First-principles data

With MACE-MPA-0 (machine-learned potential), we obtain for NbRuPt2 [P4/mmm] a C44 of 175.5 GPa and a Poisson's ratio (Voigt–Reuss–Hill average) of 0.295.
Calculations on triclinic CuV2O6(110) [P-1] (film thickness 6.4 Å) with DFT-r2SCAN yield a total magnetic moment per atom of 0.11 μB per atom.
Calculations on ZrSc3Co8Al4 [Pm-3m] with DFT-r2SCAN yield a bulk elastic modulus of 142 GPa.
With MS-PBEl, we obtain for triclinic AuAsTe(001) [P-1] (film thickness 12.1 Å) a WF of 4.52 eV.